DFT results

Within HSE06 hybrid DFT, chalcopyrite copper aluminum telluride is found to have a theoretical bandgap of 1.95 eV. In experiments on it, the band gap is 2.06 eV.